Calculated properties

When TaWTi2C4 [Pmm2, no. 25] is calculated with DFT-r2SCAN, the formation energy from the elements is -0.23 eV/atom.